Calculated properties

When Ni$_2$AlAs (space group No. 31) (-0.8% biaxial strain parallel to (001)) is calculated with DFT-LDA, the density of states within about 0.2 eV of the Fermi level is 0.288 states/eV per atom, the energy relative to the unstrained cell is 1.255 meV/atom and the mean in-plane stress, positive in tension is -2.034 GPa.

We ran DFT-LDA on FeCo$_2$Ni$_3$ (space group No. 10) (+0.5% biaxial strain parallel to (001)) and found that its density of states within about 0.2 eV of the Fermi level is 1.101 states/eV per atom, its spin polarisation near the Fermi level is -60.84 %, its largest spin moment on one atom is 2.405 μB, its energy relative to the unstrained cell is 0.805 meV/atom and its mean in-plane stress, positive in tension is 2.629 GPa.

We ran SCAN on ScNbSe$_2$Te$_2$ (space group No. 187) and found that its density of states within about 0.2 eV of the Fermi level is 0.960 states/eV per atom.

When Th$_2$BiO$_2$I (space group No. 99) is calculated with DFT (PBEsol), the density of states within about 0.2 eV of the Fermi level is 0.085 states/eV per atom, the shear modulus (Hill average) is 48.43 GPa, the Young's modulus (Hill average) is 117.8 GPa, the elastic constant C11 is 146.0 GPa, the elastic constant C12 is 58.35 GPa and the elastic constant C13 is 49.14 GPa.

When GeSi$_3$ (space group No. 5) is calculated with PBE+SOC (remark: doubtful), the density of states within about 0.2 eV of the Fermi level is 0.091 states/eV per atom.

We ran rSCAN on L10 NiZn (space group P4/mmm) and found that its density of states within about 0.2 eV of the Fermi level is 0.286 states/eV per atom and its mean Fermi velocity is 7.913 10⁵ m/s.

When Hf$_2$ZrNbN$_4$ (space group No. 65) (-4.5% strain applied along the [001] axis) is calculated with DFT (PBE), the density of states within about 0.2 eV of the Fermi level is 0.344 states/eV per atom.

We ran DFT-LDA on CdSnS$_2$ (space group No. 99) (0.5 GPa) (remark: doubtful) and found that its density of states within about 0.2 eV of the Fermi level is 0.231 states/eV per atom.

When FeCoNi (space group No. 10) (-1.6% strain applied along the [001] axis) is calculated with DFT (PBE), the density of states within about 0.2 eV of the Fermi level is 0.816 states/eV per atom, the spin polarisation near the Fermi level is -62.14 %, the largest spin moment on one atom is 2.638 μB, the energy relative to the unstrained cell is 2.989 meV/atom and the uniaxial stress, positive in tension is -5.279 GPa.

When AlTiGeN (space group No. 187) (-3% biaxial strain parallel to (0001)) is calculated with r2SCAN meta-GGA (remark: doubtful: the k-mesh, or the interpolation on it, may be too coarse), the density of states within about 0.2 eV of the Fermi level is 0.299 states/eV per atom.

When WVO$_4$ (space group No. 65) (+0.5% biaxial strain parallel to (010)) is calculated with DFT (PBE), the density of states within about 0.2 eV of the Fermi level is 0.443 states/eV per atom, the spin polarisation near the Fermi level is 63.35 %, the largest spin moment on one atom is 1.699 μB, the energy relative to the unstrained cell is 0.813 meV/atom and the mean in-plane stress, positive in tension is 2.719 GPa.

We ran DFT (PBE) on rock-salt TiN (space group Fm-3m) (+3% uniaxial strain along [001], other dimensions held) and found that its density of states within about 0.2 eV of the Fermi level is 0.445 states/eV per atom, its mean Fermi velocity is 6.732 10⁵ m/s, its energy relative to the unstrained cell is 13.85 meV/atom and its uniaxial stress, positive in tension is 14.53 GPa.

When LiNiGa$_2$ (space group No. 225) is calculated with vdW-DF2, the density of states within about 0.2 eV of the Fermi level is 0.352 states/eV per atom and the mean Fermi velocity is 8.224 10⁵ m/s.

When CoTiNiAl (space group No. 47) is calculated with DFT (PBE), the density of states within about 0.2 eV of the Fermi level is 0.778 states/eV per atom and the mean Fermi velocity is 3.359 10⁵ m/s.

We ran optB88-vdW on CaBSiN (space group No. 129) and found that its density of states within about 0.2 eV of the Fermi level is 0.175 states/eV per atom.

When PbNaO$_2$ (space group No. 123) is calculated with DFT-LDA, the density of states within about 0.2 eV of the Fermi level is 0.180 states/eV per atom and the mean Fermi velocity is 7.597 10⁵ m/s.

In experiments on Hf (hcp, P63/mmc), the shear modulus is 55.8 GPa. In experiments on Hf (hexagonal, P63/mmc), the Young's modulus is 138 GPa (298 K). We ran DFT (PBEsol) on face-centered cubic Hf and found that its density of states within about 0.2 eV of the Fermi level is 1.419 states/eV per atom, its mean Fermi velocity is 4.809 10⁵ m/s, its shear modulus (Hill average) is 48.49 GPa, its Young's modulus (Hill average) is 126.7 GPa, its elastic constant C11 is 148.6 GPa and its elastic constant C12 is 89.18 GPa.

We ran DFT-LDA on PtCuAl$_4$ (space group No. 123) and found that its density of states within about 0.2 eV of the Fermi level is 0.366 states/eV per atom.

We ran DFT (PBEsol) on ZrTiSe$_4$ (space group No. 10) (-1.2% biaxial strain parallel to (100)) (remark: doubtful) and found that its density of states within about 0.2 eV of the Fermi level is 0.190 states/eV per atom.

When GdRu3 (space group Pm-3m) is calculated with WC, the density of states within about 0.2 eV of the Fermi level is 1.288 states/eV per atom, the mean Fermi velocity is 4.044 10⁵ m/s, the spin polarisation near the Fermi level is 26.54 % and the largest spin moment on one atom is 6.852 μB.

We ran DFT (PBEsol) on AlCoTeSe (space group No. 156) and found that its density of states within about 0.2 eV of the Fermi level is 0.660 states/eV per atom and its mean Fermi velocity is 4.245 10⁵ m/s.

When Sn$_5$C$_4$Ge (space group No. 160) (5 GPa) is calculated with DFT (PBEsol), the density of states within about 0.2 eV of the Fermi level is 0.174 states/eV per atom.

When TiTaC$_2$ (space group No. 166) (+3% biaxial (0001) strain at constant perpendicular cell length) is calculated with DFT (PBEsol), the density of states within about 0.2 eV of the Fermi level is 0.312 states/eV per atom, the mean Fermi velocity is 6.337 10⁵ m/s, the energy relative to the unstrained cell is 40.01 meV/atom and the mean in-plane stress, positive in tension is 19.38 GPa.

When L12 LuAl$_3$ (space group No. 221) is calculated with DFT (PBE), the density of states within about 0.2 eV of the Fermi level is 0.355 states/eV per atom, the shear modulus (Hill average) is 61.41 GPa, the Young's modulus (Hill average) is 146.5 GPa, the elastic constant C11 is 157.9 GPa, the elastic constant C12 is 40.32 GPa and the elastic constant C44 is 63.22 GPa.